Calculated properties

crystal; space group; theory; remark; result
cesium tetrathioarsenate; I4̄3m, no. 217; HSE; -; effective mass of electrons 0.56 m_0
CuP2MoSe6; C2/m; PET-OMat-S (machine-learned potential); doubtful: it includes the strain energy of another functional's geometry; energy relative to the C2 ordering -0.803 meV atom⁻¹